DFT results

DFT (PBEsol) run on A15 Ti3Ir [Pm-3n], (110) surface finished: surface energy σ = 2.28 J m-2
r2SCAN+rVV10 run on C6H14N4(31-1) [C2/c] finished: surface energy σ = 0.13 J m-2
r2SCAN meta-GGA run on Ru3PdGa4(001) [Pmmm] finished: surface energy σ = 1.75 J m-2
r2SCAN+rVV10 run on γ-Ca2SiO4 [Pnma], (010) surface finished: surface energy σ = 1.33 J m-2
r2SCAN+rVV10 run on delta-Y2S3(001) finished: surface energy σ = 0.76 J m-2
r2SCAN+rVV10 run on beta-MgSO4(110) finished: surface energy σ = 0.81 J m-2
r2SCAN meta-GGA run on ZrTa2B6(0001) [P6/mmm] finished: surface energy σ = 2.97 J m-2
r2SCAN meta-GGA run on Ag2MgSnSe4(001) [P-42m] finished: surface energy σ = 0.22 J m-2
r2SCAN meta-GGA run on Y3Cu(011) [Pnma] finished: surface energy σ = 1.15 J m-2
r2SCAN meta-GGA run on A15 Ti3Au(110) finished: surface energy σ = 2.31 J m-2
r2SCAN meta-GGA run on scheelite-type BaMoO4(112) [I41/a] finished: surface energy σ = 0.51 J m-2
r2SCAN meta-GGA run on orthorhombic SiS2(100) finished: surface energy σ = 0.03 J m-2
r2SCAN meta-GGA run on Rb2Li2SiO4(001) [P-1] finished: surface energy σ = 0.47 J m-2
r2SCAN meta-GGA run on MnCu7(311) [Fm-3m] finished: surface energy σ = 1.75 J m-2
r2SCAN meta-GGA run on CsCl-type TiOs(110) finished: surface energy σ = 3.18 J m-2
r2SCAN meta-GGA run on Sr3MgTa2O9(10-11) [P-3m1] finished: surface energy σ = 1.34 J m-2
r2SCAN meta-GGA run on La4Zn2O [I4/mmm], (112) surface finished: surface energy σ = 0.90 J m-2
r2SCAN+U run on MnRh2O4(331) [Fd-3m] finished: surface energy σ = 1.80 J m-2
r2SCAN meta-GGA run on ZrCo6Ge6(20-23) [P6/mmm], nonmagnetic calculation finished: surface energy σ = 1.85 J m-2
r2SCAN meta-GGA run on zincblende Ge0.5Si0.5(110) finished: surface energy σ = 1.44 J m-2
r2SCAN meta-GGA run on Ag2HfTeO6(0001) [R3] finished: surface energy σ = 0.32 J m-2
r2SCAN meta-GGA run on chalcopyrite ZnGeSb2(101) (remark: may be polar) finished: surface energy σ = 0.64 J m-2
r2SCAN meta-GGA run on Zr6PtSb2(11-20) [P-62m] finished: surface energy σ = 1.64 J m-2
r2SCAN meta-GGA run on HfCuGa(0001) [P63/mmc] finished: surface energy σ = 1.93 J m-2